compound  space group  theory  result
In<sub>4</sub>SSe<sub>2</sub>Te  P3m1, No. 156  r2SCAN+D3(BJ)  hole effective mass m<sub>h</sub>* harmonically averaged over directions 0.203 m₀
Al<sub>3</sub>AsSb<sub>2</sub>  P3m1, No. 156  DFT (PBE)  lowest optical phonon frequency at Γ (imaginary shown as negative) 49.01 cm⁻¹